{"formula": "(110)-oriented CoMoSi surface", "sg": "F-43m", "case": "7.8-Å-thick slab", "xc": "GGA-PBE", "remark": "doubtful: the gap is so narrow that the bands may be crossed or inverted", "calculated smallest direct gap [eV]": 0.275}